{"formula": "hydroxylated monoclinic HfO2(-111), with 2.3 terminal OH and 2.3 bridging OH per nm², after 3.1 exchanges per nm² of OH for Cl", "case": "one impact of a neutral 50 eV Ar atom, incident along the normal, aimed at a point 0.1 Å from the highest Hf atom, on a line that passes 1.87 Å from O at the top and 0.10 Å from Hf 1.0 Å below the top, slab at 0 K, depths below the host's highest atom, negative above it", "xc": "r2SCAN molecular dynamics", "remark": "the pseudopotentials make the closest collision's repulsion too high; the total energy wasn't well conserved; one trajectory, not a mean", "kinetic energy of the projectile (at 0.8 fs) [eV]": 50.02, "kinetic energy of the projectile (at 5 fs) [eV]": 49.99, "kinetic energy of the projectile (at 9.2 fs) [eV]": 49.73, "kinetic energy of the projectile (at 13.4 fs) [eV]": 48.82, "kinetic energy of the projectile (at 17.7 fs) [eV]": 44.87, "kinetic energy of the projectile (at 23.6 fs) [eV]": 6.09}
{"formula": "F/SiO2(101) (α-cristobalite, F coverage 4.9 nm⁻²)", "case": "one impact of a neutral 25 eV Ar atom, 0° incidence (along the normal), aimed 0.1 Å from the top Si atom, passing an F 1.3 Å above the top at 0.72 Å and an Si 0.1 Å below the top at 0.10 Å, slab temperature 0 K, depths from the uppermost host atom, positive into the slab", "xc": "r2SCAN molecular dynamics", "remark": "one trajectory, not a mean", "kinetic energy of the projectile (at 68.2 fs) [eV]": 1.63, "kinetic energy of the projectile (at 111.5 fs) [eV]": 1.88, "kinetic energy of the projectile (at 155.4 fs) [eV]": 1.77, "kinetic energy of the projectile (at 176.4 fs) [eV]": 1.82, "kinetic energy of the projectile (at 219.1 fs) [eV]": 1.85}